{"compound": "HfSnO4", "space_group": "P21/c", "system": "(001) surface, 5.4 Å film", "method": "DFT-PBEsol", "ionization energy [eV]": 6.89}